First-principles data

With MACE-MPA-0 (machine-learned potential), we obtain for cubic MgZrF6 an average volume per atom of 17 Å3/atom. Calculations on Ca1 Cu2 O2 [I4_1/amd] with r2SCAN+D4 yield an electron effective mass of 0.26 m0. With DFT (r2SCAN), we obtain for Mg3Pd4Ga2 [P-3m1] (+1.2% biaxial strain in the (0001) plane) (remark: doubtful) a strain energy Es of 3.305 meV/atom. Calculations on Pt1 Sn3 Sr1 [I4mm] with DFT (r2SCAN) yield a near-Fermi-level density of states (DOS, window half-width ≈ 0.2 eV) of 0.313 states/eV per atom. With DFT (r2SCAN), we obtain for VCo2Sn [Fm-3m] a bulk modulus K of 191 GPa. With GLLB-SC, we obtain for Al6 S1 Se5 [P3m1] ((0001) in-plane biaxial strain of +3%) a calculated band-gap energy of 2.3 eV. With DFT (r2SCAN), we obtain for Cu1 Ni1 Ti1 W1 [Pm] a near-Fermi-level density of states (DOS, window half-width ≈ 0.2 eV) of 0.618 states/eV per atom. With MS-B86bl, we obtain for C23H12F3NO6Te4 [P-1] a hole effective mass (harmonic mean over directions) of 2.010 m0. With DFT (r2SCAN), we obtain for B3 Nb5 Ti1 [R3] a near-Fermi-level density of states (DOS, window half-width ≈ 0.2 eV) of 0.616 states/eV per atom. With mTASK, we obtain for Ge1 Pb1 Si1 [P-3m1] ((0001) in-plane biaxial strain of -1.2%) a calculated band-gap energy of 0.0 eV. Calculations on O6 Ru2 Sr1 [P-31m] with SOGGA11 yield a bulk modulus K of 84 GPa. With hybrid DFT (HSE06), we obtain for Pb4 S3 Te1 [C2/m] (+1.5% uniaxial deformation along [100], cell otherwise fixed) an average nearest-neighbour interatomic distance of 3.021 angstrom, a minimum first-shell coordination distance d_min of Te of 3.159 angstrom and a longest Te bond length in the first coordination shell of 3.212 angstrom. With DFT (r2SCAN), we obtain for Ag1 O3 V1 [R-3] a hole effective mass (harmonic mean over directions) of 1.970 m0. Calculations on Ge5C3 [P-43m] with GFN1-xTB (tight binding) yield an average volume per atom of 15 Å3/atom. With DFT (r2SCAN), we obtain for MnCoGe [I4mm] (remark: doubtful: it relaxed to a cell whose proportions differ from the given one's by over 8%) a ΔEf of -0.1 eV atom⁻¹. With MS0, we obtain for Ge1 O4 Si1 [Fdd2] (-1.5% uniaxial deformation along [001]) a hole effective mass (harmonic mean over directions) of 2.950 m0. Calculations on Cs2 Hg1 Rb2 Sb2 [R-3m] with HLE16 yield a calculated smallest direct gap of 1.864 eV. With DFT (r2SCAN), we obtain for Ge1 Ni3 Si2 [Pmm2] ([001], [100] shear strain component = +4.5%) an average nearest-neighbour interatomic distance of 2.324 angstrom, a minimum first-shell coordination distance d_min of Ni of 2.289 angstrom and a longest Ni bond length in the first coordination shell of 2.756 angstrom. Calculations on Ag1 In1 S2 [P3m1] (at the lattice parameters of AgInSe2) with DFT (r2SCAN) (remark: without LO-TO splitting) yield an ω_max(Γ) of 298 cm-1. With GAM, we obtain for B1 N4 Sc3 [Imm2] a hole effective mass (harmonic mean over directions) of 0.909 m0. With DFT (PBEsol), we obtain for CrRhGa [P3m1] (remark: doubtful) a near-Fermi-level density of states (DOS, window half-width ≈ 0.2 eV) of 0.584 states/eV per atom, a DOS spin polarization near EF of 63.90 %, a polycrystalline shear modulus in the Voigt-Reuss-Hill approximation of 68.37 GPa, a polycrystalline Young's modulus (Hill) of 182.3 GPa, a c11 of 286.3 GPa and a c12 of 148.6 GPa. Calculations on As4 Hf3 [C2/m] with DFT (PBEsol) yield a near-Fermi-level density of states (DOS, window half-width ≈ 0.2 eV) of 0.234 states/eV per atom. Calculations on AgCu [P4/mmm] with DFT (PBEsol) yield an average volume per atom of 14 Å3/atom. With hybrid DFT (HSE06), we obtain for P2 Sn1 Sr2 [Immm] a near-Fermi-level density of states (DOS, window half-width ≈ 0.2 eV) of 0.218 states/eV per atom.